Simulation summary

We ran DFT (r2SCAN) on a mercury-for-silicon substitution (Hg_Si) in α-quartz SiO₂ (P3₂21, No. 154) (global-minimum configuration found for each charge state) (remark: a doubtful state; depends on the cell's size; not checked against measurements) and found that its relaxation volume (charge 0) is 39.5 Å³, its slope of the formation energy with tensile biaxial strain in the (001) plane (charge 0) is -215 meV/%, its slope of the formation energy with tensile strain under uniaxial stress along [100] (charge 0, minimum over orientations) is -164 meV/% and its slope of the formation energy with tensile strain under uniaxial stress along [100] (charge 0, maximum over orientations) is -14 meV/%.
When the fluorine-nitrogen pair (F_O–N_O) in theta-Al₂O₃ (C2/m, No. 12) (global-minimum configuration found for each charge state) is calculated with DD-r²SCAN (remark: not checked against measurements), the relaxation volume (charge 0) is 4.2 Å³, the slope of the formation energy with tensile biaxial strain in the (001) plane (charge 0) is -101 meV/% and the slope of the formation energy with tensile strain under uniaxial stress along [100] (charge 0) is -26 meV/%.
We ran DFT (r2SCAN) on the fluorine-hydrogen pair (Fᵢ–Hᵢ) in monoclinic ZrO₂ (global-minimum configuration found for each charge state) (remark: not checked against measurements) and found that its relaxation volume (charge +1, Fermi level at the valence band top) is 0.6 Å³ and its relaxation volume (charge +1, Fermi level at the conduction band bottom) is 0.7 Å³.
When zirconium in an interstitial position (Zrᵢ) in cubic diamond (C) (in the lowest-energy configuration along its migration path) is calculated with DD-r²SCAN (remark: depends on the cell's size; the same calculation in r2SCAN missed its lab check), the relaxation volume (charge 0) is 27.6 Å³.
When Sb on Si's site next to a vacancy of Si in diamond cubic Si (Fd-3m) (in the lowest form on its migration path) is calculated with DFT (r2SCAN) (remark: a rival form or path lies close; this method missed its lab check), the relaxation volume (charge -1, Fermi level at the valence band top) is -10.9 Å³ and the relaxation volume (charge -1, Fermi level at the conduction band bottom) is -8.1 Å³.
We ran DFT (r2SCAN) on interstitial Cr in HfZrO4 (Pc) (an ordered alloy, in the lowest form on its migration path) (remark: a rival form or path lies close; not checked against measurements) and found that its relaxation volume (charge +3, Fermi level at the valence band top) is 19.3 Å³ and its relaxation volume (charge +3, Fermi level at the conduction band bottom) is 25.5 Å³.
When a silicon-site vacancy (V_Si) in C54 TiSi₂ (Fddd, No. 70) is calculated with RPBE (remark: not checked against measurements), the relaxation volume is -0.7 Å³, the slope of the formation energy with tensile biaxial strain in the (001) plane is 16 meV/% and the slope of the formation energy with tensile strain under uniaxial stress along [100] is -4 meV/%.
We ran HSEsol on an antimony-for-gallium substitution (Sb_Ga) in wurtzite GaN (global-minimum configuration found for each charge state) (remark: not checked against measurements) and found that its relaxation volume (charge +2, Fermi level at the valence band top) is 7.2 Å³, its relaxation volume (charge +2, Fermi level at the conduction band bottom) is 19.0 Å³, its slope of the formation energy with tensile biaxial strain in the (001) plane (charge +2, Fermi level at the valence band top) is -210 meV/% and its slope of the formation energy with tensile strain under uniaxial stress along [100] (charge +2, Fermi level at the valence band top) is -70 meV/%.
When argon in an interstitial position (Arᵢ) in Ge-I (in the lowest-energy configuration along its migration path) is calculated with DFT (PBEsol) (remark: the same calculation in r2SCAN missed its lab check), the relaxation volume (charge 0) is 28.6 Å³.
When interstitial Li in α-quartz GeO2 (P3121) (in the lowest form on its migration path) is calculated with DFT (r2SCAN) (remark: not checked against measurements), the relaxation volume (charge +1, Fermi level at the valence band top) is 6.8 Å³ and the relaxation volume (charge +1, Fermi level at the conduction band bottom) is 13.5 Å³.
We ran DFT (r2SCAN) on the fluorine-oxygen pair (F_C–Oᵢ) in 4H-SiC (P6₃mc, No. 186) (global-minimum configuration found for each charge state) (remark: not checked against measurements) and found that its relaxation volume (charge 0) is 10.6 Å³, its slope of the formation energy with tensile biaxial strain in the (001) plane (charge 0) is -306 meV/%, its slope of the formation energy with tensile strain under uniaxial stress along [100] (charge 0, minimum over orientations) is -139 meV/% and its slope of the formation energy with tensile strain under uniaxial stress along [100] (charge 0, maximum over orientations) is -88 meV/%.
When interstitial W in zinc-blende SiGe (F-43m) (an ordered alloy, in its lowest form at each charge) is calculated with DD-r²SCAN (remark: not checked against measurements), the relaxation volume (charge 0) is 4.9 Å³, the slope of the formation energy with tensile biaxial strain in the (001) plane (charge 0) is -35 meV/% and the slope of the formation energy with tensile strain under uniaxial stress along [110] (charge 0) is -17 meV/%.
When copper in an interstitial position (Cuᵢ) in monoclinic HfO₂ (P2₁/c, No. 14) (in the lowest-energy configuration along its migration path) is calculated with DFT (r2SCAN) (remark: not checked against measurements), the relaxation volume (charge +1, Fermi level at the valence band top) is 5.9 Å³ and the relaxation volume (charge +1, Fermi level at the conduction band bottom) is 6.7 Å³.
When a tantalum-site vacancy (V_Ta) in rocksalt TaC is calculated with RPBE (remark: not checked against measurements), the relaxation volume is -2.7 Å³, the slope of the formation energy with tensile biaxial strain in the (001) plane is 86 meV/% and the slope of the formation energy with tensile strain under uniaxial stress along [100] is 37 meV/%.
When F trapped at a vacancy in Cu (Fm-3m) (F next to 12 Cu) is calculated with DFT (r2SCAN) (remark: rough, from a coarse k-mesh), the relaxation volume is 1.5 Å³.
We ran DFT (r2SCAN) on an yttrium antisite on the silicon site (Y_Si) in YSi (Cmcm, No. 63) and found that its relaxation volume (96-site supercell) is 19.4 Å³ and its Bader charge of the antisite Y atom is 0.01 e.